Computed values

compound  space group  functional  volume per atom [A^3/atom]
RbKTeO3  No. 150  DFT (r2SCAN)  21.3
Pt2AuIn2  No. 71  DFT (r2SCAN)  18.8
Rb4U3NbO12  No. 229  r2SCAN+U  15.5
Y3Ir2Ga2  No. 57  DFT (r2SCAN)  21.0
CaRh3GaGe  No. 187  DFT (r2SCAN)  17.1
Ga2AlCrO6  No. 146  r2SCAN+U  9.4
Ca2PtAs2  No. 12  DFT (r2SCAN)  22.5
Rh2VAl  No. 123  DFT (r2SCAN)  13.4
SrScPt2Al  I-4m2  DFT (r2SCAN)  21.4
LaYB12  No. 123  DFT (r2SCAN)  10.0
Ti3NiPd3As4  No. 6  DFT (r2SCAN)  16.2
CsBiO3  No. 148  DFT (r2SCAN)  20.2